DFT results

Crystal, Symmetry, Method, Remark, net magnetization [Bohr magnetons per atom], experimental value
NaHSe, P21/m, r2SCAN, -, 0.00, -
Gd2OS2, P21/c, r2SCAN, -, 0.00, -
Li5SrMgN3, R3m, r2SCAN, -, 0.00, -
Sr2Sb2O7 weberite, -, HSE06, -, 0.00, -
Rb3AuS2, R-3c, r²SCAN+rVV10, -, 0.00, -
NdOs2P2, I4/mmm, r2SCAN, 4f moments left out, 0.00, -
CaBr2, P-3m1, PBE, -, 0.00, -
Er7P2Se6, Fm-3m, r2SCAN, 4f moments left out, 0.00, -
TlInO2Cl2, P2/c, r²SCAN+rVV10, -, 0.00, -
AgHTeO3, P21, r²SCANh, -, 0.00, -
NbVO4, P212121, r2SCAN, -, 0.33, -
SrPd2Tl, P63/mmc, PBE, -, 0.00, -
Mn2NiP2, P-4m2, r2SCAN, -, 0.00, -
ZrNiRu2B2, Cmmm, r2SCAN, -, 0.00, -
ScMn3FeIr5, I41md, PBE, -, 0.00, -
Li3Cr2O5, P1, r²SCAN+U, the magnetic order is undecided, 0.00, -
KTiCl3, Pnma, r²SCAN+rVV10, -, 0.00, -
BaHAt, R-3m, r²SCAN+rVV10, -, 0.00, -
L12 NbCo3, -, r2SCAN, -, 0.45, "NbCo3 (C15, Fd-3m): saturation moment per atom = 0.128 μB"
LuAsSe, Pnma, r2SCAN, -, 0.00, -
KAgO, I4/mmm, r²SCANh, -, 0.00, -
NiGeTe, Pca21, r²SCAN+rVV10, -, 0.00, -
Na3AuO3, P42/mnm, r2SCAN, -, 0.00, -
Fe2ThO4, I41/amd, r²SCAN+U, -, 0.00, -